Q: What does r2SCAN give for a vacancy on Si's site in 4H-SiC in P63mc (4H polytype, quasi-cubic (k) Si site, charge +2) (remark: rough, as its electronic state depends on the k-points; a lower structure may have been missed; this charge state may not be the stable one)?
A: The distance from the vacant site to C (the 3 nearest C) is 2.09 Å and the distance from the vacant site to C (the 4th nearest C) is 2.14 Å.